Simulation summary

We ran rev-vdW-DF2 on the surface reaction CH2C(CH)CH2* + O* ⟶ CH2C(C)CH2* + OH* on the Ru(10-11) slab and found that its d_TS(C-H), breaking bond is 1.33 Å, its length of the forming H-O bond in the transition state is 1.36 Å, its ν‡ (magnitude of the imaginary frequency, fixed slab) is 1430 1/cm, its net QTAIM charge on the adsorbate in the transition state is -1.29 e and its ΔE_ZPE‡ for the forward reaction is -0.13 eV.
We ran rev-vdW-DF2 on the reaction Ir(acac)3* → Ir(CH3C(O)CC(CH3)O)(acac)2* + H* on Ir(111) precovered with 7.4 Si per nm² (1.61 nm² cell, acac: acetylacetonate) and found that its d_TS(C-H), breaking bond is 1.66 Å, its ν‡ (magnitude of the imaginary frequency, fixed slab) is 1055 1/cm, its net QTAIM charge on the adsorbate in the transition state is -1.77 e and its ΔE_ZPE‡ for the forward reaction is -0.18 eV.